DFT results

amorphous InGaZnO4, O atom (bonded to 1 In, 1 Ga and 1 Zn at 1.84 to 2.10 Å), defect-free, quenched sample 6 | LAK on r2SCAN geometries (remark: such values missed their lab check; a learned potential made the glass; the sign means little, as η is near 1) | C_Q(¹⁷O): -5.16 MHz